Simulation summary

Compound; Symmetry; measured; Theory; Result
rhombohedral Ca₃O₈P₂; R3̄m, no. 166; -; r²SCAN; "electronic permittivity 3.03; lowest optical vibration -46 cm⁻¹; highest vibration at Γ, with the longitudinal shift 1196 cm⁻¹"
cubic O₄Sc₂Zn; Fd3̄m, no. 227; -; r²SCAN; "electronic permittivity 4.15; lowest optical vibration at Γ 117 cm⁻¹; highest vibration at Γ, with the longitudinal shift 673 cm⁻¹"
orthorhombic B₂LaN₃; Cmc2₁, no. 36; -; r²SCAN; "electronic permittivity 5.64; lowest optical vibration at Γ 43 cm⁻¹; highest vibration at Γ, with the longitudinal shift 1341 cm⁻¹; mean frequency of the polar vibrations 203 cm⁻¹"
trigonal Br₂H₁₂MgSr₆; P3̄, no. 147; -; r²SCAN; "electronic permittivity 3.87; lowest optical vibration at Γ 66 cm⁻¹; highest vibration at Γ, with the longitudinal shift 1116 cm⁻¹; mean frequency of the polar vibrations 174 cm⁻¹"
orthorhombic KSbTe₂; Fdd2, no. 43; -; r²SCAN; electronic permittivity 9.21
monoclinic F₇SmZr; P2₁/c, no. 14; -; r²SCAN; "electronic permittivity 2.25; lowest optical vibration 53 cm⁻¹; highest vibration at Γ, with the longitudinal shift 633 cm⁻¹; largest principal refractive index 1.50; largest principal Born charge of Zr 4.90 e"
monoclinic C₂O₄Zn; P2₁/c, no. 14; -; r²SCAN; electronic permittivity 3.07
NaZrNSe; Pmmn; -; r²SCAN; electronic permittivity 6.41
NaBe4P3; P4/mmm; -; r²SCAN; electronic permittivity 7.70
trigonal CuI; P3̄m1, no. 164; CuI (F-43m): electronic permittivity = 5.5 (optical dielectric constant); r²SCAN; electronic permittivity 5.35
monoclinic NaO₃V; P2₁/m, no. 11; -; r²SCAN; "electronic permittivity 3.13; lowest optical vibration at Γ 54 cm⁻¹; highest vibration at Γ, with the longitudinal shift 1028 cm⁻¹; lowest polar vibration 114 cm⁻¹; static birefringence 1.26"
PtSiS; Pmn21; -; r²SCAN; "electronic permittivity 13.68; lowest optical vibration 111 cm⁻¹; highest vibration at Γ, with the longitudinal shift 504 cm⁻¹; largest principal refractive index 3.77; mean Born charge of Pt -1.84 e"
rhombohedral SbTe₃Tl₃; R3m, no. 160; -; r²SCAN; electronic permittivity 12.86
monoclinic F₅HfNa; C2/c, no. 15; -; r²SCAN; "electronic permittivity 1.92; lowest optical vibration at Γ 31 cm⁻¹; highest vibration at Γ, with the longitudinal shift 656 cm⁻¹"
Sr2ScAsS2; I4/mmm; -; r²SCAN; "electronic permittivity 9.57; lowest optical vibration 70 cm⁻¹; highest vibration at Γ, with the longitudinal shift 285 cm⁻¹; largest principal refractive index 3.35; largest principal Born charge of Sc 5.27 e"
monoclinic Ag₂IF·H₂O; P2₁, no. 4; -; r²SCAN; electronic permittivity 4.56